DFT results

ZrB2 (P6/mmm), Os migration by the vacancy mechanism, on Zr's site, paired with a vacancy of Zr by r2SCAN meta-GGA (remark: not checked against measurements; may not be converged with the cell's size) -> solute-vacancy binding energy (positive if they attract) 0.84 eV
amorphous oxide with a metal composition of In:Ga:Zn = 2:3:1, O atom (bonded to 3 Ga at 1.88 to 1.96 Å), pristine structure from quench run 6 by r2SCAN with semicore states (remark: such values missed their lab check; a learned potential made the glass) -> quadrupole coupling C_Q of ¹⁷O 6.06 MHz
a-In-Zn-O (cation ratio In:Zn = 1:3), O atom (bonded to 2 In and 2 Zn; 3.85 Å from the defect) at an O vacancy holding two H (charge 0; as two H on metals; the missing O was bonded to 3 In and 1 Zn; nearest metals In at 1.7 Å, Zn at 2.3 Å, In at 2.4 Å, In at 2.7 Å and In at 3.6 Å) by LAK on r2SCAN geometries (remark: such values missed their lab check; a learned potential made the glass; the sign means little, as η is near 1) -> quadrupole coupling C_Q of ¹⁷O 1.53 MHz
polar orthorhombic (Pca21) Hf0.5Zr0.5O2 with Y on 12.5% of the cation sites and compensating vacancies on 3.12% of the O sites, film constrained in plane to the (111) net of the polar phase, biaxially strained by +2%, own lowest-energy orientation, alloy modeled by one Hf14Zr14Y4O62 SQS by DFT (PBEsol) (remark: not checked against measurements; the best-oriented polar phase is strongly distorted) -> shortest edge of the pseudocubic cell 5.117 Å, middle edge of the pseudocubic cell 5.143 Å, longest edge of the pseudocubic cell 5.267 Å
bare RuAl(110), C atom (bonded to H and 2 C) of intact adsorbed NiCp2, coverage 1.00 per nm² by r2SCAN on r2SCAN+rVV10 geometries (remark: partly dissociated, with a bond stretched by over 18%) -> Bader charge of C (ground state) -0.11 e, Bader charge of C (with the core hole, counting its charge) -1.24 e, adsorbate's gain of Bader electrons with the core hole (which overstates the charge transfer) 0.81
hydroxylated hexagonal La2O3(0001), with 10.0 OH per nm², O atom (bonded to H and C, and to La of the surface; donating an H bond to O) of intact adsorbed MeOH, coverage 0.83 per nm² by HSE06 ΔSCF on r2SCAN+rVV10 geometries (remark: its lab check passed, but had no case like this; one of several forms of this termination; the surface is metastable, as it has a lower form; the substrate's O line converged slowly; a bond of the surface opens; a little less sure, as it converged slowly) -> core-level O 1s binding-energy shift (relative to the substrate's own line) 4.39 eV
amorphous oxide with a metal composition of In:Ga:Zn = 1:3:6, Zn atom (bonded to 4 O; 3.26 Å from the defect) at interstitial H (charge +1; as a hydroxyl; nearest metals Zn at 2.2 Å, Zn at 2.4 Å, Ga at 2.4 Å, In at 2.7 Å and Zn at 2.8 Å) by LAK on r2SCAN geometries (remark: such values missed their lab check; a learned potential made the glass) -> quadrupole coupling C_Q of ⁶⁷Zn 22.7 MHz
4H-SiC, fluorine–carbon defect pair (F(C)–C(Si)), 4H polytype, charge +2, Cs symmetry, local vibrational mode: the 2nd highest of 3, mostly of atoms other than the defect's C and F, in a phonon gap by RPBE at r2SCAN's lattice (remark: its lab check passed, but had no case like this) -> harmonic wavenumber 682 cm-1
reaction Ru(CH2CHCH2)2(cod)* → Ru(CH2CHCH2)(cod)* + CH2CHCH2* on Ru(0001) precovered with 7.5 O per nm², 1.59 nm² cell, cod: 1,5-cyclooctadiene by harmonic transition-state theory on RPBE//rev-vdW-DF2 (remark: the saddle is mainly another motion than the bond's breaking; may be too fast, as any rise to the separated fragments isn't counted; the reactant is unbound in this method, so this means little) -> log10 of the forward rate constant in s⁻¹ (200 °C) 3.1, log10 of the forward rate constant in s⁻¹ (300 °C) 4.9, log10 of the forward rate constant in s⁻¹ (400 °C) 6.2
Cr(CO)5(OH2) → Cr(CO)5 + H2O (gas phase) by ωB97M-V//ωB97X-D3(BJ) (remark: not checked against measurements) -> bond dissociation energy at 0 K 0.72 eV
gas-phase abstraction Ta((CH3)3CN)(N(CH3)2)3 + CH3 → Ta((CH3)3CN)(CH3NCH2)(N(CH3)2)2 + CH4 by ωB97X-D3(BJ) -> reaction entropy at 298 K and 1 bar 11.2 J/(mol K), zero-point contribution to the reaction enthalpy 2.6 kJ/mol
non-crystalline Ga2O3, O atom (bonded to 3 Ga; 3.76 Å from the defect) at an O vacancy holding one H (charge -1; as H on metal; the missing O was bonded to 3 Ga; nearest metals Ga at 1.9 Å, Ga at 1.9 Å, Ga at 2.0 Å, Ga at 2.6 Å and Ga at 3.2 Å) by LAK on r2SCAN geometries (remark: such values missed their lab check; a learned potential made the glass; metals trap two of the electrons) -> quadrupole coupling C_Q of ¹⁷O 4.21 MHz
reaction MoCp(CO)2(NO)* + O* → Mo(CO)2(NO)* + cyclo[CH(O)CHCHCHCH]* on Mo(110) precovered with 4.6 O per nm², lateral cell area: 1.75 nm² by harmonic transition-state theory on optB88-vdW//rev-vdW-DF2 (remark: the same calculation in rev-vdW-DF2 missed its lab check on clean surfaces' barriers; only an estimate, as no saddle converged; may be too fast, as any rise to the separated fragments isn't counted; further bonds break past the saddle) -> log10 of the forward rate constant in s⁻¹ (200 °C, per site at unit coverages) -33.1, log10 of the forward rate constant in s⁻¹ (300 °C, per site at unit coverages) -24.8, log10 of the forward rate constant in s⁻¹ (400 °C, per site at unit coverages) -19.0
alpha-Al2O3, substitutional magnesium on the aluminum site, spin state with total moment 2 μB for defect charge +1 and 1 μB for defect charge 0 by HSE06 hybrid DFT -> mass-weighted displacement ΔQ between the charge states (+1/0) 1.83 amu^½ Å, largest displacement of an atom between the charge states (+1/0) 0.23 Å
tetragonal MoSi2 (molybdenum silicide) (I4/mmm, tetragonal), cleavage fracture on a (001) plane decorated with Al_Mo substitutional defects, C11b structure, 2.44 Al per nm² or 1 per 4 primitive cells of the plane, charge-neutral cell, cleaved between atomic planes 1.33 Å apart, Si-terminated on both sides by r2SCAN meta-GGA -> traction (at a rigid opening of 0.25 Å) 25.2 GPa, traction (at a rigid opening of 0.45 Å) 31.4 GPa, traction (at a rigid opening of 0.54 Å) 31.9 GPa, traction (at a rigid opening of 0.65 Å) 31.3 GPa, traction (at a rigid opening of 0.9 Å) 27.4 GPa, traction (at a rigid opening of 1.4 Å) 14.6 GPa
rutile TiO2, magnesium–fluorine defect pair (Mg(Ti)–F(O)), charge 0, spin 1/2, about C1 symmetry, nucleus: Ti with 5 O at 1.81 to 2.06 Å and 1 F at 2.09 Å, 2.06 Å from the atom with the most spin by HSE06 hybrid DFT (remark: this charge is never the stable one) -> principal ⁴⁷Ti hyperfine value (smallest in size) 3.34 MHz, principal ⁴⁷Ti hyperfine value (middle in size) 3.85 MHz, principal ⁴⁷Ti hyperfine value (largest in size) 4.21 MHz, core-polarization part of the isotropic ⁴⁷Ti hyperfine coupling -1.15 MHz
amorphous In-Ga-Zn oxide (In:Ga:Zn = 3:2:1), O vacancy holding one H (charge 0; as H on metal; the missing O was bonded to 2 In, 1 Ga and 1 Zn; nearest metals Zn at 1.9 Å, Ga at 2.0 Å, In at 2.5 Å, In at 3.0 Å and In at 3.6 Å) by LAK on r2SCAN geometries (remark: not checked against measurements; a learned potential made the glass; it may ionize in a larger cell; this form is never the stable one in HSE06) -> standard deviation of the whole ESR pattern from In, Ga and H hyperfine splittings 131.5 mT, standard deviation of the whole ESR pattern from In, Ga and H hyperfine splittings (without the nucleus that adds most) 73.3 mT, participation ratio of the spin (as a share of a cell of about 170 atoms) 0.032
hydrogen interstitial close to the amorphous Al2O3/amorphous Si3N4 interface, 4.6 Å from interface 1 in a-Al2O3, bonded to 1 O for q = +1 and to 1 Al for q = -1, E_F at the VBM of a-Si3N4, relative to H2 molecules by HISS (remark: one site in one model; not checked against measurements) -> formation energy (charge -1) 1.99 eV
cubic Cu2O (copper oxide) (Pn-3m, cubic), substitutional nitrogen on the oxygen site, spin state with total moment 2 μB for defect charge +1 and 1 μB for defect charge 0 by DD-r2SCAN (remark: the carrier changes its orbital on the way; such barriers missed their lab check, and real ones can be far lower) -> Marcus capture barrier (hole capture at charge 0) 0.01 eV
a-Ga-Zn-O (cation ratio Ga:Zn = 5:1), Ga atom (bonded to 5 O; 3.25 Å from the defect) at an O vacancy (charge +2; the missing O was bonded to 3 Ga; nearest metals Ga at 1.6 Å, Ga at 2.2 Å, Ga at 2.6 Å, Ga at 3.3 Å and Ga at 3.4 Å) by r2SCAN meta-GGA (remark: such values missed their lab check; a learned potential made the glass; includes a lasting rearrangement of the glass) -> quadrupole coupling C_Q of ⁷¹Ga -26.6 MHz, field-gradient asymmetry η 0.58
Cl* on Ni-terminated delta-Ni2Si(100), axes b < a < c, pre-covered by 5.7 I*/nm², lateral cell area: 1.05 nm² by rev-vdW-DF2 -> shortest bond from adsorbate Cl to surface Si 2.26 Å, shortest bond from adsorbate Cl to surface Ni 2.28 Å
clean β-Si3N4(0001) surface, band of the rock of CH3 bonded to C (mixed with the rock of CH3 bonded to N; rock of CH2 bonded to C and N; the 2nd highest in wavenumber of 3 such; 3 modes per cell) at the reacting site after the step Hf(NEtMe)4 → Hf(NEtMe)3* + NEtMe*, A_cell = 1.5 nm² by DFT (PBEsol) (remark: not checked against measurements; the product may have lower forms) -> infrared intensity (per cell, field normal to the surface) 1.9 km/mol
surface-hydroxylated m-HfO2(-111) (2.3 OH_t and 2.3 OH_br per nm²), C atom (in C12H29N3Ta; bonded to 3 H and C; one of 7 alike) of the adsorbed product of the step O-H* + Ta(NtBu)(NEt2)3 → O-Ta(NtBu)(NEt2)2* + HNEt2, surface coverage 0.76 nm⁻² by r2SCAN ΔSCF on r2SCAN+rVV10 geometries (remark: not checked against measurements; the product may have lower forms) -> core-level C 1s binding-energy shift (relative to C bonded to 3 H and C in gaseous Ta(NtBu)(NEt2)3, C-C 1.53 Å) 0.23 eV, initial-state part of the C 1s shift (relative to C bonded to 3 H and C in gaseous Ta(NtBu)(NEt2)3, C-C 1.53 Å) 0.90 eV, final-state (screening) part of the C 1s shift (relative to C bonded to 3 H and C in gaseous Ta(NtBu)(NEt2)3, C-C 1.53 Å) -0.67 eV
InF3 (01-12) surface, ligand transfer F* + BCl3 → Cl* + BFCl2, which hands Cl to a top In atom (originally bonded to 6 F; already with 2 Cl in place of as many F), A = 1.17 nm² per surface cell by r2SCAN+rVV10 (remark: the saddle may be that of another motion) -> zero-point correction to the activation barrier (from the adsorbed state) 0.01 eV, zero-point correction to the transition-state energy (relative to the separated reactants) -0.01 eV